First-principles data

Calculations on the dissociation of adsorbed Ni(CH2CHCH2) into adsorbed Ni and adsorbed CH2CHCH2 on the mixed Al/Ni-terminated NiAl(110) surface with RPBE//rev-vdW-DF2 yield an activation barrier from the adsorbed reactant of 1.56 eV. Calculations on the reaction CH2C(O)O* → CHC(O)O* + H* on Ru(10-11) with optB88-vdW//rev-vdW-DF2 (remark: the same calculation in rev-vdW-DF2 missed its lab check) yield an activation barrier from the adsorbed reactant of 0.75 eV. Calculations on breakdown of Mo(CO)(NO) already adsorbed on molybdenum (111) into Mo(NO)* and CO* with rev-vdW-DF2 (remark: this method missed its lab check) yield an activation barrier from the adsorbed reactant of 0.57 eV. With RPBE//rev-vdW-DF2, we obtain for the reaction SiH2Cl* → SiHCl* + H* on Ir(111) (remark: the saddle is mainly another motion than the bond's breaking) an activation barrier from the adsorbed reactant of 0.09 eV. With RPBE//rev-vdW-DF2, we obtain for I atom transfer from adsorbed SiCl2I to the Si-terminated (112) surface of tetragonal MoSi2, leaving SiCl2* an activation barrier from the adsorbed reactant of 0.48 eV. With rev-vdW-DF2, we obtain for the reaction RhO(acac)* → RhO* + acac* on Rh(111) (acac: acetylacetonate) (remark: this method missed its lab check; DFT didn't follow the whole path) an activation barrier from the adsorbed reactant of 1.36 eV. With optB88-vdW//rev-vdW-DF2, we obtain for the decomposition of surface-bound Si3H8 to surface-bound SiH3SiH2 and SiH3 on silicon-terminated C54-TiSi2(111) (remark: the same calculation in rev-vdW-DF2 missed its lab check; an earlier saddle may be higher; it probably has a faster way to split) an activation barrier from the adsorbed reactant of 0.31 eV and an energy of the transition state relative to the gas-phase reactant of -0.39 eV. Calculations on CH3CCH2* dissociation to CH2CCH2* + H* over ε-TaN(10-11) with N termination with optB88-vdW//rev-vdW-DF2 (remark: the same calculation in rev-vdW-DF2 missed its lab check) yield an activation barrier from the adsorbed reactant of 0.37 eV. With RPBE//rev-vdW-DF2, we obtain for the bond-breaking step that turns adsorbed SiCl3I into adsorbed SiCl3 plus iodine adatom on Ni/Si-terminated NiSi(111) (remark: the reactant is unbound in this method, so this means little) an activation barrier from the adsorbed reactant of 0.64 eV. Calculations on the reaction Pt(CH3)3(Cp)* → Pt(cyclo[CCHCHCHCH])(CH3)3* + H* on Si-terminated PtSi(011) (axes b < a < c) with rev-vdW-DF2 (remark: this method missed its lab check) yield an activation barrier from the adsorbed reactant of 0.64 eV and an energy of the transition state relative to the gas-phase reactant of -0.19 eV. Calculations on the reaction CH2C* → CH2* + C* on Mo/N-terminated β-Mo2N(001) with optB88-vdW//rev-vdW-DF2 (remark: the same calculation in rev-vdW-DF2 missed its lab check) yield an activation barrier from the adsorbed reactant of 1.21 eV. With rev-vdW-DF2, we obtain for the bond scission of adsorbed Mo(PF3)4 that gives Mo(PF3)3* and PF3* on the Si-terminated (110) surface of Mo3Si (remark: this method missed its lab check) an activation barrier from the adsorbed reactant of 0.91 eV.